* Ag2HgSiSe3S (Cm): r2SCAN+rVV10 elastic constant (C11) 61.3 GPa, elastic constant (C12) 38.5 GPa, elastic constant (C13) 46.5 GPa, elastic constant (C22) 61.5 GPa, elastic constant (C23) 33.5 GPa, elastic constant (C33) 55.2 GPa